1. YCuSn (P63mc): r2SCAN meta-GGA energy of formation -0.67 eV per atom